Simulation summary

Formula, Symmetry, System, Method, Remark, E_f [eV]
W2NbTaSe8, P3m1, "V_Se^{0} (site 1 of 8), 36-site supercell, all Δμ = 0 relative to the elemental phases", HSE06, doubtful: it includes the strain energy of another functional's geometry, 2.4
HfGeSi2O8, Immm, "V_O^{0} (next to 2 Si), 36-site supercell, all Δμ = 0 relative to the elemental phases", PBEsol, -, 6.1
Pt7Ru5, Cm, "V_Pt^{0} (site 1 of 7), 36-atom supercell, Pt-rich conditions", PBEsol, -, 1.7
Y8Ge5S, I-4, "V_Ge^{0} (site 2 of 2), 28-site supercell, all Δμ = 0 relative to the elemental phases", PBEsol, -, 3.1
TaNaN2, I-42d, "V_N^{0}, 32-site supercell, all Δμ = 0 relative to the elemental phases", r²SCAN, -, 4.1
WVGeSi3, Amm2, "Ge_Si^{0} (next to 3 Ge, 2 Si, 2 V and 3 W), 36-site supercell, all Δμ = 0 relative to the elemental phases", PET-OMat-S (machine-learned potential), -, 0.6
Sn3ZnPt4Ca2, P-4m2, "V_Ca^{0}, 30-site supercell, all Δμ = 0 relative to the elemental phases", PBEsol, -, 3.1
SnCd6O8, Fm-3m, "O_i^{0}, 30-site supercell, all Δμ = 0 relative to the elemental phases", r²SCAN, -, 1.6
Sc2InN3, Pmmm, "neutral N vacancy (site 1 of 4), 24-atom cell, from the pure elements", LDA, doubtful: it includes the strain energy of another functional's geometry, 2.9
Hf3RhCo2Al3, P31m, "neutral Al-on-Co antisite, 27-atom cell, from the pure elements", r²SCAN, -, 0.0
Pb6S2Se3Te, P-3m1, "Te_S^{0}, 48-site supercell, all Δμ = 0 relative to the elemental phases", LDA, doubtful: it includes the strain energy of another functional's geometry, 0.3
GaZnPdSr, R3m, "V_Sr^{0}, 32-site supercell, all Δμ = 0 relative to the elemental phases", r²SCAN, -, 2.7
Pt3Pd13, Amm2, "neutral He interstitial, 32-atom cell, Pd-rich", MS-B86bl, doubtful: it includes the strain energy of another functional's geometry, 4.0
Cu12Ca, C2/m, "C_i^{0}, 26-atom supercell, Ca-rich conditions", PET-OMat-S (machine-learned potential), -, 1.8
Ni9PtMn2, Cmmm, "C_i^{0}, 24-site supercell, all Δμ = 0 relative to the elemental phases", r²SCAN, doubtful: it includes the strain energy of another functional's geometry, 1.0
Sn2Cu4Sc3, P31m, "V_Sc^{0}, 27-site supercell, all Δμ = 0 relative to the elemental phases", OFR2, doubtful: it includes the strain energy of another functional's geometry, 2.5
Ge3Si7C2, P3m1, "neutral Ge vacancy (next to 4 Si), 48-atom cell, from the pure elements", OFR2, doubtful: it includes the strain energy of another functional's geometry, 1.7
ordered InP0.25As0.75, Pm, "P_As^{0} (site 3 of 3), 32-site supercell, all Δμ = 0 relative to the elemental phases", PBEsol, -, 0.0
PdRaO3, P6_3mc, "V_Pd^{0}, 30-site supercell, all Δμ = 0 relative to the elemental phases", LDA, doubtful: it includes the strain energy of another functional's geometry, 5.2
Zn3AsBr2I, Pm, "V_Zn^{0} (next to 1 As and 3 Br), 28-site supercell, all Δμ = 0 relative to the elemental phases", SevenNet-l3i5 (machine-learned potential), -, 1.4
SnAlSc6, P4/mmm, "V_Sn^{0}, 32-site supercell, all Δμ = 0 relative to the elemental phases", r²SCAN, -, 4.2
RhAu2Zn3, P4/mmm, "neutral Zn-on-Au antisite, 24-atom cell, from the pure elements", AM05, doubtful: it includes the strain energy of another functional's geometry, 0.4
MoCuAl10, P-1, "neutral Al vacancy (next to 9 Al and 3 Cu), 36-atom cell, from the pure elements", r²SCAN, -, 0.2
AlBAs2, P1, "Al_B^{0} (site 1 of 3), 24-site supercell, all Δμ = 0 relative to the elemental phases", LDA, doubtful: it includes the strain energy of another functional's geometry, -1.0
WTa3, P4/mmm, "N_i^{0}, 32-atom supercell, W-rich conditions", r²SCAN, -, -2.2
ZnTi2O, P2_1/m, "Ti_i^{0}, 32-site supercell, all Δμ = 0 relative to the elemental phases", r2SCAN+D3(BJ)-ATM, -, 2.0
AlRu3Nb2, P4/mmm, "Nb_Ru^{0} (8-fold site), 24-site supercell, all Δμ = 0 relative to the elemental phases", TM, doubtful: it includes the strain energy of another functional's geometry, -0.3
VNb2TaN4, P3m1, "v_V^{0}, 32-site supercell, all Δμ = 0 relative to the elemental phases", SevenNet-l3i5 (machine-learned potential), -, 2.2
VCu3Se2Te2, Cmm2, "v_Cu^{0} (site 1 of 2), 32-site supercell, all Δμ = 0 relative to the elemental phases", HSE06, doubtful: it includes the strain energy of another functional's geometry, 1.4
PdRhCa2, Fm-3m, "H_i^{0}, 32-site supercell, all Δμ = 0 relative to the elemental phases", PET-OMat-S (machine-learned potential), -, -0.7
Ta2W2S3Se5, P3m1, "neutral Se-on-W antisite (site 1 of 2), 48-atom cell, from the pure elements", r2SCAN+rVV10, -, 5.0
Ta4B3Sn, P6_3/mmc, "V_Ta^{0} (6-fold site), 48-site supercell, all Δμ = 0 relative to the elemental phases", PBEsol, -, 7.5